First-principles data

| formula | system | method | remark | ground-state Bader charge of Mo [e] | q_Bader(Mo) with the core hole (hole charge included) [e] |
|---|---|---|---|---|---|
| bare Mo(110) slab | surface Mo atom (bonded to 10 Mo, and to Al of the adsorbate; level with the adsorbate-free surface's top heavy atom) beside intact adsorbed AlHMe2, coverage = 0.89/nm2 | r2SCAN on r2SCAN+rVV10 geometries | partly dissociated, with a bond stretched by over 18%; at best metastable, as a reacted form is lower | -0.17 | -0.63 |